Ti3C2N (space group P-3m1) was studied in HSEsol+SOC, where its mean atomic volume equals 9.6 Å³/atom.
Within HSE12, HgIn2Te3Se (space group Cm) is found to have a calculated band gap Eg of 1.44 eV.
Na2CdSiSe4 (space group I-42m) was studied in MACE-MPA-0 (machine-learned potential), where its lowest zone-centre optic mode frequency (negative when imaginary) equals 27.61 cm^-1.
Within PBEsol, Ta3WCo2 (space group Fmm2) is found to have a mean atomic volume of 14.7 Å³/atom.
MgYGaGe2 (space group P3m1) was studied in MACE-MPA-0 (machine-learned potential), where its K0 equals 55 GPa.
Within rVV10, SnGeO2 (space group P4/nmm) (uniaxial strain ∥ [100]: -1%) is found to have a calculated direct band gap of 1.977 eV.
In3GaTeSeS2 (space group Cm) was studied in HSE06+D3(BJ), where its direction-averaged hole mass mh (harmonic mean) equals 0.273 m_0, its G_VRH equals 18.04 GPa, its polycrystalline Young's modulus (Hill) equals 45.62 GPa, its maximum zone-centre phonon frequency ω_max of the modelled cell equals 321.5 cm^-1, its formation energy referenced to the Cm phases of Ga4TeSeS2 and In4TeSeS2 equals -0.482 meV per atom and its Poisson's ratio from the Hill-averaged bulk and shear moduli equals 0.264.
Within r2SCAN, GaAl3N2P2 (space group P3m1) (+4.5% (0001) biaxial strain, out-of-plane dimension fixed) is found to have a lowest zone-centre optic mode frequency (negative when imaginary) of 92.83 cm^-1.
Within HSE06, Cs2Pb2I2Cl3Br (space group Amm2) is found to have a mean atomic volume of 40.9 Å³/atom.
NaAg2BiBr3Cl3 (space group P1) was studied in r2SCAN, where its theoretical density equals 4.667 g/cm^3, its mean nearest-neighbour distance equals 2.717 Å, its length of lattice vector a equals 7.005 Å, its cell length b equals 7.182 Å, its lattice constant c equals 7.568 Å and its average nearest-neighbor distance around Br (CN = 4) equals 2.902 Å.
K4H2ClBr (space group P2/m) was studied in HSE06, where its shortest bond length from K to its first coordination sphere equals 2.935 Å and its d_max from K to its first coordination shell equals 3.218 Å.
Within PBEsol, BaZrS3 (space group Cmmm) is found to have a lowest zone-centre optic mode frequency (negative when imaginary) of 18.75 cm^-1.